First-principles data

KBaBiCl6 (P31c, trigonal) was studied in r²SCAN+rVV10, where its net magnetization equals 0.0 Bohr magnetons per atom.

Within PBE+D3, AsCl7 (R3m, rhombohedral) is found to have a net magnetization of 0.0 Bohr magnetons per atom.

Within HSE06 hybrid DFT, AgHgSI (Pmma, orthorhombic) is found to have a calculated electronic band gap of 2.4 eV.

BaB2OF6 (C2/c, monoclinic) was studied in DFT (PBE), where its ΔHf equals -3.1 eV atom⁻¹.

Lu3ScO6 (R-3, rhombohedral) was studied in HSE06 hybrid DFT, where its calculated electronic band gap equals 5.9 eV.

ordered Sn0.5Ge0.5S (Pmc2_1, orthorhombic) was studied in r²SCAN+rVV10, where its ρ equals 4.68 g/cc, its decomposition energy ΔEd (compound minus competing phases) equals 20 meV/atom and its atomization energy per atom equals 3.81 eV atom⁻¹.

Within r²SCAN+U+rVV10, Cs2AgFeCl6 (cesium silver iron chloride) (Cm, monoclinic) is found to have a ΔHf of -1.5 eV atom⁻¹.

Within r2SCAN meta-GGA, Rh2O3 (R-3m) is found to have a ρ of 7.60 g/cc, a decomposition energy ΔEd (compound minus competing phases) of 252 meV/atom and an atomization energy per atom of 4.52 eV atom⁻¹. As measured, Rh2O3 (hexagonal, R-3c) has a density of 8.2 g/cm³ (298 K).

CuMn4O8 (Cm) was studied in r2SCAN meta-GGA, where its ΔHf equals -1.8 eV atom⁻¹.

Within r²SCAN+U, Li4V3O7 (P1, triclinic) is found to have a volume per atom of 9 A^3/atom.

Within r²SCAN+U, V4NF5 (I4_1/amd, tetragonal) is found to have a net magnetization of 0.0 Bohr magnetons per atom.

Ge4P3H7 (R3, rhombohedral) was studied in r2SCAN meta-GGA, where its net magnetization equals 0.0 Bohr magnetons per atom.

NiPdF6 (R-3) was studied in r²SCAN+U fit to orders, mean field, where its MFA Curie temperature from a fit to different magnetic orderings equals 14 K.

Within DFT (PBE), GaCrSe2 (R-3m, rhombohedral) is found to have a ΔHf of -0.4 eV atom⁻¹.

Within PBEsol, harmonic, Cs3Mg2F7 (I4/mmm, tetragonal) is found to have a minimum PBEsol ω_opt at Γ (< 0 if imaginary) of 50 cm^-1, a highest Γ-point phonon frequency without LO-TO splitting (PBEsol) of 465 cm^-1, a PBEsol-calculated frequency of the lowest-lying cell-doubling phonon (negative for an unstable mode) of 18 cm^-1, a most negative phonon frequency (PBEsol, 0 if no imaginary modes) of 0 cm^-1, a PBEsol highest phonon frequency ω_max of 474 cm^-1 and an average phonon wavenumber in GGA-PBEsol of 207 cm^-1.

NaAgZr2F11 (C2/m, monoclinic) was studied in r2SCAN meta-GGA, where its ρ equals 3.77 g/cc, its decomposition energy ΔEd (compound minus competing phases) equals 27 meV/atom and its atomization energy per atom equals 5.03 eV atom⁻¹.